r2SCAN + spin-orbit coupling predicts that MgGaAlTe4 in I-4 has a VB split-off energy of 0.81 eV, a SOC-induced valence-band spin splitting of 0.00 meV, a k-linear spin-splitting coefficient of the valence band of 0.07 eV Å, a conduction band spin-splitting energy of 0.00 meV and a conduction-band spin-splitting coefficient α of 0.08 eV Å.
r2SCAN + spin-orbit coupling predicts that Ba3LaLuS6 in R-3c has a VB split-off energy of 0.13 eV, a SOC-induced valence-band spin splitting of 0.00 meV, a k-linear spin-splitting coefficient of the valence band of 0.00 eV Å, a conduction band spin-splitting energy of 0.00 meV and a conduction-band spin-splitting coefficient α of 0.00 eV Å.
r2SCAN + spin-orbit coupling gives Zn3BeS4 in P-43m a VB split-off energy of 0.065 eV, a SOC-induced valence-band spin splitting of 0.00 meV and a conduction band spin-splitting energy of 0.00 meV.
r2SCAN + spin-orbit coupling gives FrLiCdS2 in I-4m2 a VB split-off energy of 0.17 eV, a SOC-induced valence-band spin splitting of 2 meV, a k-linear spin-splitting coefficient of the valence band of 0.08 eV Å and a conduction band spin-splitting energy of 0.00 meV.
r2SCAN + spin-orbit coupling gives kesterite Ag2ZnSnTe4 a VB split-off energy of 0.66 eV, a SOC-induced valence-band spin splitting of 0.00 meV, a k-linear spin-splitting coefficient of the valence band of 0.28 eV Å, a conduction band spin-splitting energy of 0.00 meV and a conduction-band spin-splitting coefficient α of 0.06 eV Å.
r2SCAN + spin-orbit coupling gives Rb2KTaSe4 in I-42m a VB split-off energy of 0.19 eV, a SOC-induced valence-band spin splitting of 0.00 meV, a conduction band spin-splitting energy of 0.00 meV and a conduction-band spin-splitting coefficient α of 0.08 eV Å.
r2SCAN + spin-orbit coupling gives Ca2HgAs2 in Cmc21 a VB split-off energy of 0.25 eV, a SOC-induced valence-band spin splitting of 0.00 meV, a k-linear spin-splitting coefficient of the valence band of 0.26 eV Å, a conduction band spin-splitting energy of 0.00 meV and a conduction-band spin-splitting coefficient α of 0.10 eV Å.
r2SCAN + spin-orbit coupling predicts that CsNaHgTe2 in I-4m2 has a VB split-off energy of 0.75 eV, a SOC-induced valence-band spin splitting of 1 meV, a k-linear spin-splitting coefficient of the valence band of 0.09 eV Å, a conduction band spin-splitting energy of 4 meV and a conduction-band spin-splitting coefficient α of 0.31 eV Å.
r2SCAN + spin-orbit coupling gives K2HfSe3 in C2/m a VB split-off energy of 0.44 eV, a SOC-induced valence-band spin splitting of 0.00 meV, a k-linear spin-splitting coefficient of the valence band of 0.00 eV Å, a conduction band spin-splitting energy of 0.00 meV and a conduction-band spin-splitting coefficient α of 0.00 eV Å.
r2SCAN + spin-orbit coupling gives Zr2TiSe6 in C2/m a VB split-off energy of 0.47 eV, a SOC-induced valence-band spin splitting of 0.00 meV, a k-linear spin-splitting coefficient of the valence band of 0.00 eV Å, a conduction band spin-splitting energy of 0.00 meV and a conduction-band spin-splitting coefficient α of 0.00 eV Å.
r2SCAN + spin-orbit coupling predicts that CaMg4S5 in C2/m has a VB split-off energy of 0.089 eV, a SOC-induced valence-band spin splitting of 0.00 meV, a k-linear spin-splitting coefficient of the valence band of 0.00 eV Å, a conduction band spin-splitting energy of 0.00 meV and a conduction-band spin-splitting coefficient α of 0.00 eV Å.
r2SCAN + spin-orbit coupling gives Na8HfP4 in Fd-3m a VB split-off energy of 0.023 eV, a SOC-induced valence-band spin splitting of 0.00 meV, a k-linear spin-splitting coefficient of the valence band of 0.00 eV Å, a conduction band spin-splitting energy of 0.00 meV and a conduction-band spin-splitting coefficient α of 0.00 eV Å.
r2SCAN + spin-orbit coupling predicts that Li2YScTe4 in P2/m has a VB split-off energy of 0.93 eV, a SOC-induced valence-band spin splitting of 0.00 meV, a k-linear spin-splitting coefficient of the valence band of 0.00 eV Å, a conduction band spin-splitting energy of 0.00 meV and a conduction-band spin-splitting coefficient α of 0.00 eV Å.
r2SCAN + spin-orbit coupling gives tetragonal copper cadmium germanium selenide a VB split-off energy of 0.13 eV, a SOC-induced valence-band spin splitting of 1 meV, a k-linear spin-splitting coefficient of the valence band of 0.18 eV Å, a conduction band spin-splitting energy of 2 meV and a conduction-band spin-splitting coefficient α of 0.53 eV Å.
r2SCAN + spin-orbit coupling predicts that BaSrO2 in P4/mmm has a VB split-off energy of 0.31 eV, a SOC-induced valence-band spin splitting of 0.00 meV, a k-linear spin-splitting coefficient of the valence band of 0.00 eV Å, a conduction band spin-splitting energy of 0.00 meV and a conduction-band spin-splitting coefficient α of 0.00 eV Å.
r2SCAN + spin-orbit coupling gives Ga2SnTe in I-42d a VB split-off energy of 0.63 eV, a SOC-induced valence-band spin splitting of 1 meV, a k-linear spin-splitting coefficient of the valence band of 0.15 eV Å, a conduction band spin-splitting energy of 0.00 meV and a conduction-band spin-splitting coefficient α of 0.21 eV Å.
r2SCAN + spin-orbit coupling gives KLi2AcSb2 in P-3m1 a VB split-off energy of 0.63 eV, a SOC-induced valence-band spin splitting of 0.00 meV, a k-linear spin-splitting coefficient of the valence band of 0.00 eV Å, a conduction band spin-splitting energy of 0.00 meV and a conduction-band spin-splitting coefficient α of 0.00 eV Å.
r2SCAN + spin-orbit coupling predicts that cubic perovskite cesium calcium tribromide has a VB split-off energy of 0.26 eV, a SOC-induced valence-band spin splitting of 0.00 meV, a k-linear spin-splitting coefficient of the valence band of 0.00 eV Å, a conduction band spin-splitting energy of 0.00 meV and a conduction-band spin-splitting coefficient α of 0.00 eV Å.
r2SCAN + spin-orbit coupling predicts that KBaIrH6 in F-43m has a VB split-off energy of 0.58 eV, a SOC-induced valence-band spin splitting of 0.00 meV, a conduction band spin-splitting energy of 5 meV and a conduction-band spin-splitting coefficient α of 0.14 eV Å.
r2SCAN + spin-orbit coupling gives KAg3TiS4 in P-43m a VB split-off energy of 0.075 eV, a SOC-induced valence-band spin splitting of 0.00 meV and a conduction band spin-splitting energy of 0.00 meV.
r2SCAN + spin-orbit coupling gives ordered Mg0.25Hg0.75S in P-43m a VB split-off energy of 0.042 eV, a SOC-induced valence-band spin splitting of 0.00 meV and a conduction band spin-splitting energy of 0.00 meV.
r2SCAN + spin-orbit coupling predicts that ordered Mg0.25Zn0.75S in P-43m has a VB split-off energy of 0.060 eV, a SOC-induced valence-band spin splitting of 0.00 meV and a conduction band spin-splitting energy of 0.00 meV.
r2SCAN + spin-orbit coupling gives CuIn3P2S2 in P-4m2 a VB split-off energy of 0.059 eV, a SOC-induced valence-band spin splitting of 31 meV, a k-linear spin-splitting coefficient of the valence band of 0.38 eV Å, a conduction band spin-splitting energy of 0.00 meV and a conduction-band spin-splitting coefficient α of 0.12 eV Å.
r2SCAN + spin-orbit coupling gives AgCd2InSe4 in I-42m a VB split-off energy of 0.25 eV, a SOC-induced valence-band spin splitting of 4 meV, a k-linear spin-splitting coefficient of the valence band of 0.19 eV Å and a conduction band spin-splitting energy of 0.00 meV.